First-principles data

r2SCAN run on PbZrO4 [P2/c] finished: mean atomic volume = 13.2 Å^3/atom
r2SCAN run on NaGeSbO5 [C2/c], (100) facet finished: ionization potential = 6.85 eV
r2SCAN+rVV10 run on NaNdS2 [R-3m], (10-14) surface (remark: 4f levels left out) finished: ionization potential = 5.24 eV
r2SCAN run on ZnAl2GeN4 [I-42m], V_N× defect, N-rich finished: defect formation energy = 4.74 eV
HSE06 with spin-orbit coupling where it matters, at 300 K run on YSc3O6 [Ia-3], carriers: electrons finished: electron density-of-states effective mass (HSE06) = 1.04 mₑ
r2SCAN run on VMo5 [Cmmm] finished: mean atomic volume = 15.2 Å^3/atom
r2SCAN run on Ta2Co3Si [P6_3/mmc] finished: specific surface energy of the easiest face in its most favourable termination = 2.58 J/m^2
r2SCAN run on Sr4Ge3O10 [I4/mmm] finished: ΔEf = -2.54 eV/atom